Calculated properties

DFT (LDA) gives Mg2Cd4Y3Ag3 in Imm2 a DOS near EF (about ±0.4 eV) of 0.446 states/eV per atom.
DFT-r2SCAN predicts that a neutral Sn interstitial in TiVSn2S8 in C2/m (24-atom cell) has a DOS near EF (about ±0.4 eV) of 0.249 states/eV per atom, a spin polarization near the Fermi level of 35.89 %, a total spin magnetic moment of the cell of 3.907 μ_B and a largest local magnetic moment (spin contribution) of 1.671 μ_B.
optB88-vdW predicts that a neutral Ti vacancy (V_{Ti}) (site 2 of 3) in monoclinic Pt4Si4Ti3Zr in Pm (24-atom supercell) has a DOS near EF (about ±0.4 eV) of 0.559 states/eV per atom.
DFT-r2SCAN gives Pb replacing Ti (Pb_{Ti}) in NiAs-type titanium(II) selenide in P6_3/mmc (1 of 18 replaced) a DOS near EF (about ±0.4 eV) of 0.738 states/eV per atom.
r2SCAN+D3(BJ)-ATM gives orthorhombic Pd5V3 in Cmmm a DOS near EF (about ±0.4 eV) of 1.029 states/eV per atom.
AM05 gives rhombohedral C3NS4Y8 in R-3m a DOS near EF (about ±0.4 eV) of 0.150 states/eV per atom.
SG4 predicts that a neutral Cu-on-Al antisite defect (Cu_{Al}) (next to 7 Al, 3 Cu and 2 Mo) in monoclinic Al8CuMoTa in Cm (33-atom supercell) (remark: doubtful: the average over energy may be far from the value at the Fermi level itself, and can even change the other way) has a DOS near EF (about ±0.4 eV) of 0.277 states/eV per atom.
DFT-r2SCAN predicts that Cd replacing In (Cd_{In}) in tetragonal AgInTiZn in P4mm (1 of 8 replaced) has a DOS near EF (about ±0.4 eV) of 0.562 states/eV per atom.
DFT-r2SCAN predicts that tetragonal Ga2MnZn in P4/mmm has a DOS near EF (about ±0.4 eV) of 0.240 states/eV per atom and a largest local magnetic moment (spin contribution) of 3.348 μ_B.
GAM predicts that Al replacing Ga (Al_{Ga}) in MAX-phase CGaV2 (1 of 8 replaced) has a DOS near EF (about ±0.4 eV) of 0.556 states/eV per atom.
r2SCAN+rVV10 predicts that In substituting for Ge (next to 3 Ge, 2 Ni, 2 Pd and 2 Zr) in Zr2PdNiGe4 in Pm (1 in 16) has a DOS near EF (about ±0.4 eV) of 0.345 states/eV per atom.
DFT-HSE06 predicts that Ga replacing Sn (Ga_{Sn}) (next to 2 Ag, 6 Cu and 4 Ni) in monoclinic AgCu4Ni4Sn3 in Cm (1 of 9 replaced) has a DOS near EF (about ±0.4 eV) of 0.318 states/eV per atom.